DFT results

| Crystal | Space group | Method | Result |
|---|---|---|---|
| LaGa2Al4 | Cmmm | r²SCAN | nearest neighbours (Ga–Ga) 2.52 Å; nearest neighbours (Ga–Al) 2.62 Å; nearest neighbours (La–Ga) 3.24 Å |
| Cu3Mn3Se8 | R-3m | r²SCAN | field gradient Vzz (Mn) 0.89 ×10²¹ V/m²; field gradient's asymmetry (Mn) 0.73; quadrupole coupling size (Mn) 7.14 MHz; highest NQR line (Mn) 1.97 MHz |